Calculated properties

r2SCAN with HSE06 band edges run on Li1 O5 Te1 V1 (space group P212121, No. 19), Mo-for-vanadium substitution (Mo_{V}), defect formation energy minimized over growth conditions (remark: further charges may be stable) finished: E_f(q = +1, E_F = E_VBM) = -2.09 eV, E_f(q = 0, E_F = E_VBM) = 0.44 eV
r2SCAN with HSE06 band edges run on YSc5N6 (space group C2/m), Sc on Y's site, in the growth that favours it most (remark: Its formation energy is below zero at every Fermi level, so either the crystal takes up this defect in bulk, or a competing phase that would limit it isn't listed) finished: E_f(q = 0, E_F = E_VBM) = -0.34 eV
r2SCAN with HSE06 band edges run on HfO2 (hafnium(IV) oxide) (space group Pca21, No. 29), Mo-for-Hf substitution (Mo_{Hf}), defect formation energy minimized over growth conditions finished: E_f(q = -4, E_F = E_VBM) = 20.70 eV
r2SCAN with HSE06 band edges run on zinc-blende AlAs (space group F-43m), As vacancy, in the growth that favours it most finished: E_f(q = +2, E_F = E_VBM) = 1.75 eV, E_f(q = +1, E_F = E_VBM) = 2.00 eV, E_f(q = -1, E_F = E_VBM) = 4.71 eV, E_f(q = -2, E_F = E_VBM) = 6.89 eV, E_f(q = -3, E_F = E_VBM) = 9.07 eV